{"compound": "SiO₂ (silicon(IV) oxide)", "space_group": "C2/m", "method": "hybrid DFT (HSE06)", "E_form [eV atom⁻¹]": -2.92, "measured": "SiO2 (low-quartz, P3121): formation enthalpy -910.6 kJ/mol (298 K)"}
{"compound": "Ti₂HfVN₄", "space_group": "R3m", "system": "+1.5% biaxial strain in the (0001) plane", "method": "DFT-PBEsol", "calculated bandgap [eV]": 0.00}